Computed values

formula & space group & system & functional & calculated VBM–CBM gap [eV] \\
\hline
tetragonal Al2OsB2 & P4/mbm, tetragonal & - & HSE06 hybrid DFT & 0.00 \\
Ti3MoPt & Cmcm & - & r2SCAN+SOC & 0.00 \\
tetragonal CoRh4(110) surface & I4/m, tetragonal & thickness t = 12.5 Å & HISS & 0.00 \\
monoclinic Ga2Si2O7(010) surface & P2_1/c, monoclinic & thickness t = 4.7 Å & HSEsol & 4.25 \\
ZrTiCoPd & P4mm & (110) surface, 8.3 Å film & HSE06 hybrid DFT & 0.00 \\
tetragonal ZnRuSrP & P4/nmm, tetragonal & - & DFT (PBEsol) & 0.00 \\
trigonal PtCo2Te6(10-10) surface & P-31m, trigonal & thickness t = 11.6 Å & HSE06 hybrid DFT & 0.00 \\
tetragonal ThNAt & P4/nmm, tetragonal & freestanding sheet, 1-layer slab & r2SCAN+rVV10 & 3.08 \\
rhombohedral selenium trioxide & R-3c, rhombohedral & - & mBJ & 1.98 \\
Sr2WO4 & Fmmm & - & AM05 & 0.00 \\
orthorhombic Al2GaInCu4S8 & Amm2, orthorhombic & - & DFT (PBEsol) & 0.71 \\
tetragonal Au2RhSc(100) surface & I4/mmm, tetragonal & thickness t = 7.8 Å & HSE06 hybrid DFT & 0.00 \\
triclinic CdZn3As4O14 & P1, triclinic & - & r2SCAN0 & 4.99 \\
tetragonal Al4CoIr5 & P4/mmm, tetragonal & - & HISS & 0.00 \\
tetragonal InBa2O3Cl & P4/nmm, tetragonal & - & vdW-DF & 2.14 \\
monoclinic Cd3Mg2STe4(010) surface & Cm, monoclinic & thickness t = 4.5 Å & r2SCAN meta-GGA & 2.84 \\